{"formula": "RhMn3Te8", "sg": "R-3m", "case": "atomically thin sheet, 1L", "xc": "r2SCAN meta-GGA", "remark": "doubtful", "spin polarisation near the Fermi level [%]": 47.72}
{"formula": "Na2PdCl6", "sg": "R-3", "case": "atomically thin sheet, 1L", "xc": "PBEsol+DMFT", "largest lasting moment of a d shell in the paramagnet [μB]": 0.000, "largest instantaneous moment of a d shell [μB]": 1.071}
{"formula": "PtV2Te6", "sg": "C2/m", "xc": "HSE06+D3(BJ)", "magnetic moment [μB/atom]": 0.42}
{"formula": "SrHgPb", "sg": "Cmc21", "xc": "r2SCAN meta-GGA", "lattice constant a [Å]": 5.054, "lattice constant b [Å]": 8.735, "lattice constant c [Å]": 8.299}
{"formula": "ZrRhCuIn", "sg": "F-43m", "case": "(110) surface plane, t_film = 6.8 Å", "xc": "r2SCAN meta-GGA", "work function [eV]": 4.05}
{"formula": "Hf3Fe2In", "sg": "P4/mmm", "xc": "DFT (PBEsol)", "bulk modulus [GPa]": 138}
{"formula": "B1 CdS", "xc": "AFQMC", "cohesive energy [eV/atom]": 2.783, "experiment": "CdS (P63mc): cohesive energy = 2.84 eV per atom (heats of formation)"}
{"formula": "Ba3In2WO9", "sg": "P-3m1", "xc": "HSE06 hybrid DFT", "calculated widest gap near the Fermi level [eV]": 3.871, "calculated gap between filled and empty levels [eV]": 3.871}
{"formula": "Ge2Se3", "sg": "R-3m", "case": "P_Se (6-fold site), substituted fraction x = 1/21", "xc": "rVV10", "substitution energy [eV]": 0.79}
{"formula": "GeSi12C", "sg": "R3m", "case": "Ga substituting for Ge, 1 in 4", "xc": "r2SCAN meta-GGA", "lattice constant a [Å]": 3.759, "lattice constant c [Å]": 65.01, "mean distance from the doped site to its 4 nearest neighbours [Å]": 2.352, "change in volume per atom [%]": -0.033}
{"formula": "Ta3V3SiGe2", "sg": "P-62m", "xc": "r2SCAN meta-GGA", "longitudinal speed of sound in a polycrystal [km/s]": 5.745, "transverse speed of sound in a polycrystal [km/s]": 3.281, "elastic Debye temperature [K]": 439.2}
{"formula": "Rb2PdF2Cl2", "sg": "Cmmm", "case": "Se_Cl, substituted fraction x = 1/8", "xc": "r2SCAN+D3(BJ)-ATM", "net spin moment of the cell [μB]": 1, "largest spin moment on one atom [μB]": 0.439}